Simulation summary

* diamond cubic Si (Fd-3m), Pt<sub>Si</sub>–Sn<sub>Si</sub> pair, charge +1, spin 1/2, about Cs symmetry, nucleus: Si with 4 Si at 2.34 to 2.36 Å, 6.14 Å from the atom with the most spin, mean of 2 alike: HSE06 (remark: the isotropic part lacks core polarization) weakest principal silicon-29 hyperfine coupling -14.2 MHz, median-magnitude eigenvalue of A(²⁹Si) -15.1 MHz, largest-magnitude principal component of A(²⁹Si) -30.4 MHz
* amorphous indium zinc oxide with an atomic In:Zn ratio of 2:1, O atom (neighbours In at 2.09 Å (which has 5 O), In at 2.15 Å (6 O), In at 2.18 Å (5 O), In at 2.31 Å (6 O); 2.48 Å from the defect) at an O vacancy (charge +2; the missing O was bonded to 4 In; nearest metals In at 2.1 Å, In at 2.3 Å, In at 2.5 Å, In at 2.6 Å and In at 3.3 Å): LAK with a full core hole on r2SCAN geometries (remark: such values missed their lab check; a learned potential made the glass) oxygen K-edge absorption threshold shift ΔE relative to the same atom in the absence of the defect -0.42 eV, change in oxygen K-edge X-ray absorption centroid energy from that of the same atom without the defect -0.14 eV
* surface dissociation step (CH<sub>3</sub>)<sub>3</sub>CNH<sub>2</sub>* + * → (CH<sub>3</sub>)<sub>3</sub>CNH* + H* on Hf/N-terminated HfN(100): harmonic transition-state theory on rev-vdW-DF2 (remark: this method missed its lab check on barriers; the barrier may be too low, as DFT didn't follow the whole path) log10(k<sub>1</sub>/s⁻¹), forward step, T = 200 °C 3.6, log10(k<sub>1</sub>/s⁻¹), forward step, T = 300 °C 5.2, log10(k<sub>1</sub>/s⁻¹), forward step, T = 400 °C 6.3, log₁₀(k_−1/s⁻¹), reverse step, per site with θ = 1 for each reacting adsorbate, T = 300 °C -0.2, log10 of the reaction probability per gas-surface collision at 300 °C -1.2
* amorphous indium zinc oxide with an atomic In:Zn ratio of 1:5, O atom (bonded to 4 Zn at 1.93 to 1.99 Å), quenched, defect-free, sample ID 5: HSE06 on r2SCAN geometries (remark: such values missed their lab check; a learned potential made the glass) ¹⁷O quadrupolar coupling constant C_Q -2.34 MHz
* aqueous cleavage of the Si-N bond of Si(OSi(OH)3)(OH)2-NHSiH3 (a cluster model of nitride with silica on it) by HF, 3 additional explicit H₂O, etchant at 1 mol L⁻¹, associative reaction path: ωB97M-V/SMD//B3LYP-D4 (remark: this method missed its lab check) Gibbs free energy of association of the separated reactants into the reactant complex at 25 °C 17.0 kJ mol⁻¹
* 2H-MoS<sub>2</sub> (P6<sub>3</sub>/mmc), O<sub>S</sub>–Ti<sub>Mo</sub> pair, 2H polytype, at the measured lattice, charge -1, Cs symmetry, local vibrational mode: the highest of 3: RPBE harmonic frequency 533 cm^-1
* product complex of the vapor-phase ligand redistribution Nb(CH<sub>3</sub>)<sub>3</sub>Cl<sub>2</sub> + Zn(C<sub>2</sub>H<sub>5</sub>)<sub>2</sub> → Nb(C<sub>2</sub>H<sub>5</sub>)(CH<sub>3</sub>)<sub>3</sub>Cl + Zn(C<sub>2</sub>H<sub>5</sub>)Cl, S = 0: r2SCAN-D4//ωB97X-D3(BJ) (remark: not checked against measurements) enthalpy change from the free reactants at 298 K -21.2 kJ mol⁻¹
* hexagonal GaN, Fe<sub>Ga</sub>–N<sub>i</sub> pair, charge -1, spin 3/2, about Cs symmetry, nucleus: Ga with 4 N at 1.91 to 1.98 Å, 3.24 Å from the atom with the most spin, mean of 2 alike: HSE06 (remark: the isotropic part lacks core polarization) principal value of A(⁶⁹Ga) closest to zero 5.66 MHz, ⁶⁹Ga A-tensor eigenvalue of intermediate magnitude 6.78 MHz, ⁶⁹Ga A-tensor eigenvalue of largest magnitude 8.36 MHz
* amorphous indium gallium zinc oxide with an atomic ratio of In:Ga:Zn = 2:3:1, Ga atom (bonded to 5 O; 3.89 Å from the defect) at interstitial H (charge +1; as a hydroxyl; nearest metals Ga at 2.4 Å, Ga at 2.6 Å, In at 2.7 Å, Ga at 2.8 Å and Ga at 3.0 Å): LAK on r2SCAN geometries (remark: such values missed their lab check; a learned potential made the glass) ⁷¹Ga quadrupolar coupling constant C_Q 11.5 MHz
* amorphous Ga-Zn oxide (Ga:Zn = 1:5), O atom (bonded to 4 Zn; 2.61 Å from the defect) at interstitial H (charge -1; as H on metal; nearest metals Zn at 1.6 Å, Zn at 1.8 Å, Zn at 3.1 Å, Zn at 3.2 Å and Ga at 3.3 Å): HSE06 on r2SCAN geometries (remark: such values missed their lab check; a learned potential made the glass; usually not the lowest form at this charge) ¹⁷O quadrupolar coupling constant C_Q -2.03 MHz
* adsorbate-free Mo (110) facet, surface Mo atom (bonded to 10 Mo, and to 2 C of the adsorbate; 0.2 Å above the adsorbate-free surface's top heavy atom; one of 2 alike) beside intact adsorbed Cr(CO)6, at a coverage of 0.89/nm²: RPBE ΔSCF on r2SCAN+rVV10 geometries (remark: its lab check passed, but had no case like this) BE(Mo 3d5/2) relative to the Fermi edge with single-line experimental calibration 227.87 eV, Mo 3d5/2 core-level shift with respect to the substrate line -0.03 eV
* ferroelectric TaLiO<sub>3</sub> (R3c), Re<sub>Ta</sub>: HSE06 emission bandwidth at 300 K for hole capture by a center of charge +1 0.74 eV
* diffusion of the interstitial B along the (103)[010] symmetric tilt grain boundary in C11b MoSi2: r2SCAN (remark: not checked against measurements) segregation energy referenced to the identical defect in bulk MoSi<sub>2</sub> (negative values favor segregation) -0.51 eV
* aqueous cleavage of the Si-C bond of SiF<sub>3</sub>-C<sub>2</sub>H<sub>5</sub> (a cluster model of a low-k film, as made or after a plasma) by water, in neat water with 3 additional explicit waters, associative route: B3LYP-D4/C-PCM (remark: this method missed its lab check) ΔG at 25 °C from the lower to the upper of the two points defining the ωB97M-V barrier 154.7 kJ mol⁻¹
* SiH<sub>3</sub>CH<sub>3</sub>* on Si-terminated C54-TiSi<sub>2</sub>(111) precovered by F* at 15.4 nm⁻², A = 1.36 nm²: RPBE//rev-vdW-DF2 (remark: the same calculation in rev-vdW-DF2 missed its lab check on clean surfaces; the surface itself rearranges; the layer rearranges into a lower form than its reference; the layer has a lower arrangement that the search missed; may include a further rebuilding of the surface; it binds differently on the clean surface) shift in adsorption energy vs. the clean surface (positive if weaker) -0.08 eV
* CdSe:Cl (wurtzite, P6₃mc) with Cl replacing 1.39% of the Se atoms (2.4×10²⁰ cm⁻³), periodic doping, neutral charge state, lattice vectors held at pristine r2SCAN+rVV10 values, SOC off: TASK on r2SCAN geometries (remark: the same calculation in HSE06 missed its lab check) Fermi level relative to the valence band maximum 2.735 eV, shift of the absorption edge to higher energy 0.745 eV, optical effective mass of the conduction electrons 0.277 m_e, ω<sub>p</sub> (unscreened) 1.10 eV